Calculated properties

transition-state theory on rev-vdW-DF2//r²SCAN+rVV10 run on a-Si₃N₄ slab terminated by NH₂ (4.3 nm⁻²) and NH (4.3 nm⁻²), reaction [C5H7O2]* + Hf(OiPr)4 → OiPr* + [C5H7O2]Hf(OiPr)3 (Hf(OiPr)4 = tetraisopropoxohafnium) at a full inhibitor layer of acetylacetone (enol) (bound by Hacac + NH2* → C5H7O2* + NH3; 3.4 per nm²), A = 1.16 nm², P = 10 Pa (remark: not checked against measurements; crowded by its periodic images; from a constrained structure, not a true saddle; its edge-sharing tetrahedra may be unusually reactive; one patch of a glass that a learned potential made; the slab has a lower form; with estimated vibrations) finished: log10(k/s⁻¹) from the adsorbed state at 250 °C = -42.4
transition-state theory on rev-vdW-DF2//r²SCAN+rVV10 run on disordered RuO2 layer on Ru(0001), with 3.8 OH per nm² (a model of ruthenium's native oxide), reaction Ru(tmm)(CO)3 → Ru(tmm)(CO)2* + CO (Ru(tmm)(CO)3 = tricarbonyl(trimethylenemethane)ruthenium) at a full inhibitor layer of bis(dimethylamino)dimethylsilane (bound by SiMe2(NMe2)2 + H* → SiC4H12N* + C2H7N; 1.9 per nm²), less one molecule per cell,, 1.57 nm² cell, gas at 10 Pa (remark: not checked against measurements; an unconfirmed saddle; its electronic state is in doubt; one patch of a glass that a learned potential made; with estimated vibrations) finished: log10(k/s⁻¹) from the adsorbed state at 250 °C = -2.0
transition-state theory on optB88-vdW//r²SCAN+rVV10 run on OH-terminated amorphous Al₂O₃ (7.2 OH nm⁻²), reaction O-H* + MoO2Cl2 → O-MoO2Cl* + HCl at a full inhibitor layer of methanesulfonic acid (bound by MeSO3H + OH* → CH3SO3* + H2O; 3.6 per nm²), A = 1.11 nm², P = 10 Pa (remark: not checked against measurements; one patch of a glass that a learned potential made; the slab has a lower form; with estimated vibrations) finished: log10(k/s⁻¹) from the adsorbed state at 400 °C = -1.1
transition-state theory on ωB97M-V//r²SCAN+rVV10 run on amorphous Si₂N₂O surface model with NH₂, OH and NH groups at respective areal densities of 1.7, 3.4 and 3.4 nm⁻², reaction O-H* + Ge2H6 → O-GeH3* + GeH4, A = 1.18 nm², P = 10 Pa (remark: r2SCAN+rVV10 missed its lab check on sticking probabilities; a lower path may exist; its edge-sharing tetrahedra may be unusually reactive; one patch of a glass that a learned potential made; the saddle may be that of another motion; the slab has a lower form; with estimated vibrations) finished: log10(k/s⁻¹) from the adsorbed state at 250 °C = -5.2
transition-state theory on rev-vdW-DF2//r²SCAN+rVV10 run on OH-terminated amorphous TiO₂ (4.1 OH nm⁻²), reaction O-[C5H13O2Si]* + MoCl5 → O-MoCl4* + [C5H13O2Si]Cl at a full inhibitor layer of trimethoxy(propyl)silane (bound by Si(nPr)(OMe)3 + H* → SiC5H13O2* + CH4O; 2.0 per nm²), A = 1.46 nm², P = 10 Pa (remark: not checked against measurements; an unconfirmed saddle; one patch of a glass that a learned potential made; with estimated vibrations) finished: log10(k/s⁻¹) from the adsorbed state at 400 °C = -0.1
transition-state theory on ωB97M-V//r²SCAN+rVV10 run on OH-terminated amorphous SiO₂ (4.1 OH nm⁻²), reaction O-H* + Hf(NMe2)4 → O-Hf(NMe2)3* + HNMe2 (Hf(NMe2)4 = tetrakis(dimethylamido)hafnium) at a full inhibitor layer of butylphosphonic acid (bound by BuPO3H2 + OH* → PC4H10O3* + H2O; 3.4 per nm²), less one molecule per cell,, A = 1.45 nm², P = 10 Pa (remark: not checked against measurements; a higher saddle may lie on the way; an unconfirmed saddle; one patch of a glass that a learned potential made; the slab has a lower form; with estimated vibrations) finished: log10(k/s⁻¹) from the adsorbed state at 250 °C = 10.8
transition-state theory on optB88-vdW//r²SCAN+rVV10 run on clean Cu(111) surface, reaction AlMe3 → C3H8Al* + H* (by C-H scission; AlMe3 = trimethylaluminium) at a full inhibitor layer of butanethiol (bound by BuSH → C4H9S* + ½ H2; 6.1 per nm²), A = 1.48 nm², P = 10 Pa (remark: not checked against measurements; a structure isn't fully relaxed; from a constrained structure, not a true saddle; includes a rearrangement of the surface; the inhibitors move aside, over an unknown barrier; with estimated vibrations) finished: log10(k/s⁻¹) from the adsorbed state at 250 °C = -18.8
transition-state theory on HSE06-D3(BJ)//r²SCAN+rVV10 run on amorphous WO3 with 4.1 OH per nm² (a model of tungsten's native oxide), reaction Hf(OiPr)4 → Hf(OiPr)3* + OiPr* (Hf(OiPr)4 = tetraisopropoxohafnium), 1.46 nm² cell, gas at 10 Pa (remark: r2SCAN+rVV10 missed its lab check on sticking probabilities; one patch of a glass that a learned potential made; with estimated vibrations) finished: log10(k/s⁻¹) from the adsorbed state at 250 °C = 9.0
transition-state theory on rev-vdW-DF2//r²SCAN+rVV10 run on bare Ru(0001), reaction Ru(chd)(CO)3 → Ru(chd)(CO)2* + CO* (Ru(chd)(CO)3 = tricarbonyl(1,3-cyclohexadiene)ruthenium) at a full inhibitor layer of acetic acid (bound by AcOH → C2H3O2* + ½ H2; 7.6 per nm²), less one molecule per cell,, 1.57 nm² cell, gas at 10 Pa (remark: not checked against measurements; from a constrained structure, not a true saddle; the inhibitors move aside, over an unknown barrier; with estimated vibrations) finished: log10(k/s⁻¹) from the adsorbed state at 250 °C = -20.2
transition-state theory on ωB97M-V//r²SCAN+rVV10 run on OH-terminated amorphous Ta₂O₅ (4.7 OH nm⁻²), reaction O-H* + MoO2Cl2 → O-MoOCl2(OH)* at a full inhibitor layer of ethanol (bound by EtOH + OH* → C2H5O* + H2O; 4.7 per nm²), less one molecule per cell,, A = 1.27 nm², P = 10 Pa (remark: not checked against measurements; one patch of a glass that a learned potential made; the slab has a lower form; with estimated vibrations) finished: log10(k/s⁻¹) from the adsorbed state at 400 °C = 7.3
transition-state theory on rev-vdW-DF2//r²SCAN+rVV10 run on bare W(110), reaction [C4H4N]* + Mo(CO)6 → [C4H4N]Mo(CO)5* + CO at a full inhibitor layer of pyrrole (bound by pyrrole → C4H4N* + ½ H2; 4.7 per nm²), less one molecule per cell,, 1.48 nm² cell, gas at 10 Pa (remark: not checked against measurements; from a constrained structure, not a true saddle; with estimated vibrations) finished: log10(k/s⁻¹) from the adsorbed state at 250 °C = -20.8
transition-state theory on HSE06-D3(BJ)//r²SCAN+rVV10 run on OH-terminated amorphous HfO₂ (6.7 OH nm⁻²), reaction O-H* + Hf(MeCp)2Me2 → O-Hf(MeCp)Me2* + MeCpH (Hf(MeCp)2Me2 = dimethylbis(methylcyclopentadienyl)hafnium), A = 1.19 nm², P = 10 Pa (remark: r2SCAN+rVV10 missed its lab check on sticking probabilities; a lower path may exist; crowded by its periodic images; one patch of a glass that a learned potential made; with estimated vibrations) finished: log10(k/s⁻¹) from the adsorbed state at 250 °C = -2.6
transition-state theory on HSE06-D3(BJ)//r²SCAN+rVV10 run on amorphous InGaZnO4 with 6.9 OH per nm², reaction O-H* + Hf(NMe2)4 → O-Hf(NMe2)3* + HNMe2 (Hf(NMe2)4 = tetrakis(dimethylamido)hafnium) at a full inhibitor layer of aniline (bound by aniline + OH* → C6H6N* + H2O; 4.3 per nm²), 1.16 nm² cell, gas at 10 Pa (remark: not checked against measurements; a higher saddle may lie on the way; its electronic state is in doubt; may be too low, as electrons probably enter the slab's coarsely sampled conduction band; one patch of a glass that a learned potential made; the slab has a lower form; with estimated vibrations) finished: log10(k/s⁻¹) from the adsorbed state at 250 °C = -31.4
transition-state theory on rev-vdW-DF2//r²SCAN+rVV10 run on clean Co(0001) surface, reaction [C5H7O2]* + CoCp2 → C5H5* + [C5H7O2]Co(C5H5)* (CoCp2 = bis(cyclopentadienyl)cobalt) at a full inhibitor layer of acetylacetone (enol) (bound by Hacac → C5H7O2* + ½ H2; 2.7 per nm²), A = 1.47 nm², P = 10 Pa (remark: not checked against measurements; a structure isn't fully relaxed; from a constrained structure, not a true saddle; with estimated vibrations) finished: log10(k/s⁻¹) from the adsorbed state at 250 °C = -24.2
transition-state theory on optB88-vdW//r²SCAN+rVV10 run on clean TiN(100), reaction [C2H3O2]* + Ru(EtCp)2 → EtCp* + [C2H3O2]Ru(EtCp)* (Ru(EtCp)2 = bis(ethylcyclopentadienyl)ruthenium) at a full inhibitor layer of acetic acid (bound by AcOH → C2H3O2* + ½ H2; 5.6 per nm²), A = 1.78 nm², P = 10 Pa (remark: not checked against measurements; from a constrained structure, not a true saddle; with estimated vibrations) finished: log10(k/s⁻¹) from the adsorbed state at 250 °C = -33.7
transition-state theory on rev-vdW-DF2//r²SCAN+rVV10 run on Cl-capped silicon (100)-(2×1) surface, one Cl on each atom of the dimers, reaction SiHCl3 → SiHCl2* + Cl* (opening one of the surface's Si-Si bonds), A = 1.18 nm², P = 10 Pa (remark: this method missed its lab check on sticking probabilities; a higher saddle may lie on the way; an unconfirmed saddle; with estimated vibrations) finished: log10(k/s⁻¹) from the adsorbed state at 250 °C = -18.2
transition-state theory on rev-vdW-DF2//r²SCAN+rVV10 run on a-MoO₃ with 4.1 OH/nm² (Mo native oxide model), reaction Hf(NMe2)4 → Hf(NMe2)3* + NMe2* (Hf(NMe2)4 = tetrakis(dimethylamido)hafnium) at a full inhibitor layer of aniline (bound by aniline + OH* → C6H6N* + H2O; 2.7 per nm²), A = 1.46 nm², P = 10 Pa (remark: not checked against measurements; a structure isn't fully relaxed; from a constrained structure, not a true saddle; its electronic state is in doubt; one patch of a glass that a learned potential made; with estimated vibrations) finished: log10(k/s⁻¹) from the adsorbed state at 250 °C = 8.2
transition-state theory on HSE06-D3(BJ)//r²SCAN+rVV10 run on AlN(0001), with NH2 on three in four of the top Al atoms and NH3 on the rest, carrying the product of Ru(tmm)(CO)3 → Ru(tmm)(CO)2* + CO, reaction Ru(tmm)(CO)2* + H2 → RuH(CO)2(tmm·H)* (and then RuC6H8O2 leaves to the gas), 1.00 nm² cell, gas at 10 Pa (remark: not checked against measurements; the polar slab has an unscreened field; the precursor's own reaction is doubtful; the saddle may be that of another motion) finished: log10(k/s⁻¹) from the adsorbed state at 250 °C = 3.2
transition-state theory on optB88-vdW//r²SCAN+rVV10 run on Cu₂O(100) with bridging OH at an areal density of 5.6/nm², standing in for copper's native oxide, reaction O-H* + Ru(tmm)(CO)3 → O-Ru(CO)3(tmm·H)* (Ru(tmm)(CO)3 = tricarbonyl(trimethylenemethane)ruthenium) at a full inhibitor layer of 3-hexyne (bound by hexyne + H* → C6H11*; 2.8 per nm²), A = 1.43 nm², P = 10 Pa (remark: not checked against measurements; with estimated vibrations) finished: log10(k/s⁻¹) from the adsorbed state at 250 °C = -15.9